HCl + Si(OH)₃(SiH₃) → SiCl(OH)₃ + SiH₄ (in water), undissociated molecules at 1 mol/L in pure water, no explicit solvent by r2SCAN-D4/SMD//B3LYP-D4 (remark: checked against only a few measurements) → Gibbs free energy of reaction at 25 °C -115.1 kJ/mol
gas-phase dissociative electron attachment e⁻ + Mg(OH)(OMe) → Mg(OH)⁻ + OCH3 by PBE0-D3(BJ)//ωB97X-D3(BJ) (remark: not checked against measurements) → 0 K thermochemical threshold energy 2.65 eV
slab model of the tetragonal ZrO₂ (101) surface (P42/nmc, free-standing, 3 cation layers), indexed on a 3.6 × 3.6 × 5.2 Å cell, with 4 H2O taken up on each face per 45 Å² cell by r2SCAN+rVV10 (remark: not checked against measurements; sensitive to the arrangement of H) → absolute electrostatic potential energy difference between the vacuum regions on either side of the slab 0.01 eV, ionisation energy change ΔIE from the bare film (bulk band-edge reference, two-face average) -1.68 eV
the gas-phase dissociative electron attachment e⁻ + ScH2(NH2) → ScH(NH2) + H⁻ by B2GP-PLYP-D3(BJ)//ωB97X-D3(BJ) (remark: not checked against measurements) → 0 K thermochemical threshold energy 2.56 eV
Si dangling bond (backed by three O) with added F near the interface of SiO2 on Si(001), 3.1 Å into the amorphous SiO2 from interface 1 by HISS (remark: one site in one model; the site was built around H, so may be tight; a lower structure may be missing; not checked against measurements) → energy of passivation with F₂ molecules as the source or sink of atoms (EF midway between the Si VBM and CBM, negative if exothermic) -6.52 eV, passivation energy with HF, releasing 1/2 H₂ (negative if exothermic, Fermi level at Si midgap) -3.48 eV
hexagonal Zr₄Al₃ (P6/mmm), interstitial oxygen atom by RPBE (remark: not checked against measurements) → formation energy relative to the most stable O site in the extreme Zr-rich limit, where a native defect has zero formation energy 0.00 eV, formation energy relative to the most stable O site in the extreme Al-rich limit, where a native defect has zero formation energy 0.00 eV, relative formation energy of O (most stable site = 0) at chemical potentials midway between the two limits 0.00 eV
Gd-substituted m-phase HfO₂ (P21/c) with a Gd cation fraction of 6.25% and a compensating O-vacancy fraction of 1.56%, clamped to the polar phase's (001) plane at -1% biaxial strain, in its own lowest orientation, one quasi-random Hf30Gd2O63 cell by DFT-LDA (remark: not checked against measurements) → mean static dielectric constant at fixed strain 16.8, ε⊥ at constant strain (long axis ∥ film normal, twofold axis in the film plane) 14.5, ε∞ (mean) 4.95, lowest principal clamped static permittivity ε^S 14.2, middle eigenvalue of the static dielectric tensor at fixed strain 17.6, largest principal static εr at constant strain 18.5
tetragonal HfSiO₄ (I4₁/amd), phosphorus dopant on a silicon site adjacent to a hafnium vacancy defect, charge -1, C1 symmetry, local vibrational mode: the 2nd highest of 2 found about its light atoms, in a phonon gap by HSE06 at r2SCAN's lattice (remark: its lab check passed, but had no case like this; further local modes may be missing; may lie within the host's longitudinal optical band) → harmonic vibrational frequency 733 cm^-1
wurtzite GaN (P6₃mc), sulfur dopant on a nitrogen site adjacent to an interstitial hydrogen atom, charge 0, Cs symmetry, local vibrational mode: the 3rd highest of 3 by r2SCAN meta-GGA → harmonic vibrational frequency 1219 cm^-1, harmonic LVM frequency ω after D-for-H substitution at the defect 903 cm^-1
InGaZnO4 (P2/m), F on O's site next to Li on Zn's site, with its cations ordered, in its lowest form at each charge by HSE06 hybrid DFT (remark: the supercell may bias an open shell's anisotropy; not checked against measurements) → thermodynamic transition level ε(+1/0) relative to the valence band maximum at a hydrostatic volumetric strain of -1.5% 0.153 eV, thermodynamic transition level ε(+1/0) relative to the valence band maximum at a hydrostatic volumetric strain of +1.5% 0.267 eV, CTL (+1/0) referenced to the valence band edge, +2% in-plane biaxial strain on (001) 0.172 eV, (+1/0) charge transition level above the VBM at -1% strain under uniaxial stress along [100] 0.214 eV, (+1/0) charge transition level above the VBM at +1% strain under uniaxial stress along [100] 0.208 eV
dissociation of adsorbed CHCHCHCCH into adsorbed CHCHCCH and CH on Si-terminated hexagonal MoSi₂(101̄1) by rev-vdW-DF2 (remark: not checked against measurements) → energy of reaction with all species adsorbed separately -0.16 eV
TMS-functionalized α-cristobalite SiO₂(101) with 2.4 O-TMS and 2.4 OH per nm², C atom (in C2HF3O2; bonded to 3 F and C) of reacted CF3COOH (turned into C3H4F3O2 (with CH3 from the slab, on Si)), coverage 0.61 per nm² by r2SCAN on r2SCAN+rVV10 geometries (remark: one of several forms of this termination; other products may be lower) → C Bader charge (ground state) 1.82 e, final-state partial charge on C from Bader analysis, including the charge of the core hole 0.91 e, increase in the adsorbate's Bader electron population with the core hole (an overestimate of the charge transfer) 0.23
BH₂N(C(CH₃)(NCH₃))(CH₃)* → Me-amd* + BH₂* on the Ru(0001) surface, Me-amd: N,N'-dimethylacetamidinate by optB88-vdW//rev-vdW-DF2 (remark: the same calculation in rev-vdW-DF2 missed its lab check) → forward barrier Ea,fwd, referenced to the adsorbed reactant 0.86 eV, transition-state level on the energy profile, with the gas-phase reactant as zero -2.40 eV
a-In–Ga–Zn–O with cation ratio In:Ga:Zn = 1:2:1, In atom (neighbours O at 2.07, 2.09, 2.14, 2.18 and 2.28 Å; nearest metal Ga at 2.88 Å; 2.44 Å from the defect) at interstitial H (charge +1; as a hydroxyl; nearest metals Zn at 2.4 Å, Ga at 2.4 Å, In at 2.4 Å, Ga at 2.8 Å and In at 2.8 Å) by HSE06 on r2SCAN geometries (remark: such values missed their lab check, which had only other elements; a learned potential made the glass) → C_Q (e²qQ/h) of ¹¹⁵In 325 MHz, η (EFG) 0.85
gas-phase dissociative electron attachment e⁻ + Sn(tBu)(NMe2)2 → Sn(NMe2)2⁻ + tBu by r2SCAN-D4//ωB97X-D3(BJ) (remark: not checked against measurements) → 0 K thermochemical threshold energy -0.08 eV
(Al, H) co-doped rutile TiO₂ (1 Ti-site Al and 1 interstitial H in 8 f.u.), lowest arrangement found, (110) film clamped to the lattice of IrO2, space group P1, the ideal rutile cell's axes a ≤ b by DFT-LDA (remark: not checked against measurements; undoped rutile TiO2 comes out much too soft; includes local shifts around the defects) → mean Ti polar displacement ⟨ua⟩ 0.015 Å, average polar shift of Ti in the b direction 0.028 Å, mean polar off-centring of titanium along the c axis 0.185 Å
bare Si(100), with buckled dimers (p(2×2)), one impact of a neutral 25 eV H atom, incident along the normal, aimed at a point 0.1 Å from the highest Si atom, on a line that passes 0.10 Å from Si at the top and 1.82 Å from Si 1.4 Å below the top, slab at 0 K by RPBE on r2SCAN geometries (remark: not checked against measurements; the pseudopotentials make the closest collision's repulsion too low; one trajectory, not a mean; too near zero to tell its sign) → lasting change in total energy on going from the undisturbed target and free incident particle to the relaxed target plus any departed particles at rest 0.16 eV
isolated system of one neutral krypton atom and one neutral niobium atom, lowest electronic state found by scalar-relativistic r2SCAN → HOMO energy at 2.2 Å -3.18 eV, HOMO energy at 2.4 Å -3.19 eV, HOMO energy at 2.6 Å -3.25 eV, HOMO energy at 2.8 Å -3.33 eV
In(acac)3 adsorbed on bare wurtzite ZnO(10-10), coverage 0.54 per nm², intact by ωB97M-V//r2SCAN+rVV10 (remark: not checked against measurements; partly dissociated, with a bond stretched by over 18%) → E_slab+ads − E_slab − E_ads,free -4.26 eV
amorphous ternary oxide containing indium and zinc in a mole ratio of 1 to 3, O atom (bonded to 1 In and 3 Zn; 3.28 Å from the defect) (the higher in coupling of 2 such) at an O vacancy holding one H (charge -1; as H on metal; the missing O was bonded to 4 Zn; nearest metals Zn at 1.3 Å, Zn at 1.7 Å, Zn at 1.7 Å, Zn at 2.8 Å and In at 3.3 Å) by r2SCAN meta-GGA (remark: such values missed their lab check; a learned potential made the glass; it may ionize in a larger cell; metals trap two of the electrons, and in HSE06 such forms are almost never as stable as charge +1; includes a lasting rearrangement of the glass) → ¹⁷O C_Q -2.62 MHz, η (EFG) 0.66
isolated system of one neutral gallium atom and one neutral niobium atom, lowest electronic state found, relative to the separate atoms by scalar-relativistic ωB97M-V (remark: not checked against measurements) → V(r = 1.3 Å) 38.71 eV, V(r = 1.4 Å) 25.28 eV, V(r = 1.5 Å) 16.52 eV, V(r = 1.6 Å) 10.40 eV, V(r = 1.8 Å) 3.675 eV, V(r = 2 Å) 0.743 eV
gas-phase reaction PH2Cl → PH + HCl by transition-state theory on PBE0-D3(BJ)//ωB97M-V (remark: not checked against measurements; the products need a change of spin) → log10 k_uni (s⁻¹) in the high-pressure limit at 200 °C -17.8, log10 k_uni (s⁻¹) in the high-pressure limit at 300 °C -12.2, log10 k_uni (s⁻¹) in the high-pressure limit at 400 °C -8.2
adlayer of acac on Al-terminated RuAl(100), 1.61 nm² cell, acac: acetylacetonate by rev-vdW-DF2 (remark: not checked against measurements) → E_f/adsorbate (mean) at 0.6 per nm², gas references CH₄, H₂O and H₂ 2.82 eV, E_f/adsorbate (mean) at 2.5 per nm², gas references CH₄, H₂O and H₂ 2.73 eV, E_f/adsorbate (mean) at 3.1 per nm², gas references CH₄, H₂O and H₂ 2.83 eV, E_f/adsorbate (mean) at 3.7 per nm², gas references CH₄, H₂O and H₂ 3.16 eV, E_f/adsorbate (mean) at 5.0 per nm², gas references CH₄, H₂O and H₂ 3.86 eV
tetragonal P4mm BaTiO₃(001) ferroelectric capacitor with Pt(001) electrodes under short-circuit boundary conditions, 17 cation planes thick, ending in BaO, at -2% biaxial strain, fcc Pt strained to fit the film, abrupt single-domain model, planes counted from the interface that the polarization points away from by r2SCAN+rVV10 (remark: not checked against measurements) → cation–anion polar displacement along the film normal in cation plane 1 0.46 Å, cation–anion polar displacement along the film normal in cation plane 2 0.21 Å, cation–anion polar displacement along the film normal in cation plane 3 0.21 Å, cation–anion polar displacement along the film normal in cation plane 4 0.21 Å, cation–anion polar displacement along the film normal in cation plane 5 0.21 Å, cation–anion polar displacement along the film normal in cation plane 6 0.21 Å
gaseous Si(NH2)3⁻, singlet, anion of: triamidosilicon by ωB97X-D3(BJ) → zero-point energy 2.105 eV
(110) surface of molybdenum with a 2×1 superstructure of oxygen in threefold hollows at half-monolayer coverage, S atom (bonded to H and C, and to 2 Mo of the surface) of intact adsorbed HexSH, coverage 0.89 per nm² by RPBE ΔSCF on r2SCAN+rVV10 geometries (remark: its lab check passed, but had no case like this; at best metastable, as a reacted form is lower) → Fermi-referenced S 2p3/2 XPS binding energy calibrated to a single measured peak 163.89 eV
gas-phase reaction TeH(OSiMe3) → Te + SiMe3(OH) by transition-state theory on ωB97M-V//PBE0-D3(BJ) (remark: not checked against measurements; the products need a change of spin) → log10 k_uni (s⁻¹) in the high-pressure limit at 200 °C -6.2, log10 k_uni (s⁻¹) in the high-pressure limit at 300 °C -2.8, log10 k_uni (s⁻¹) in the high-pressure limit at 400 °C -0.4
gaseous BH2(OH), name: hydroxyborane by PBE0-D3(BJ)//ωB97X-D3(BJ) (remark: not checked against measurements) → ionisation energy (vertical) 11.78 eV, adiabatic ionization energy 10.79 eV
the gas-phase dissociative ionization e⁻ + MoH(CO)2 → MoH(CO)⁺ + CO + 2 e⁻ by CCSD(T)//ωB97X-D3(BJ) (remark: not checked against measurements; some of this molecule's thresholds have a large triples correction) → 0 K thermochemical threshold energy 8.76 eV
(La, Ta) co-doped anatase TiO₂ (1 La_Ti + 1 Ta_Ti in 16 f.u.), lowest arrangement found, stress-free, space group C2, the ideal anatase cell's axes a ≤ b by GGA-PBEsol (remark: not checked against measurements) → lattice constant a 3.792 Å, unit-cell edge length b 3.792 Å, unit cell parameter c 10.040 Å, cell volume per formula unit 36.10 Å³, maximum deviation from 90° of the angles between lattice vectors 0.2 deg
β-phase Si₃N₄ (0001) surface with areal densities of 6.0 NH₂/nm² and 6.0 NH/nm², gain peak (mostly the O-C stretch of CH3 bonded to O) in the infrared difference spectrum (after less before, reacting groups only, field normal to the surface, 20 cm-1 line width) of the step N-H* + Hf(OMe)4 → N-Hf(OMe)3* + MeOH, 1.5 nm² cell by r2SCAN+rVV10 (remark: such values missed their lab check in r2SCAN+rVV10; the product may have lower forms) → harmonic frequency 1141 cm^-1
a free-standing (110) film of 8 cation layers cut from tetragonal (P42/nmc) HfO2, indexed on a 3.6 × 3.6 × 5.2 Å cell, bare by r2SCAN+rVV10 (remark: the same calculation in HSE06 missed its lab check; it may have no barrier to the lower form; only metastable; the k-mesh can miss a band edge) → IE from the bulk valence band edge (two-face mean) 8.21 eV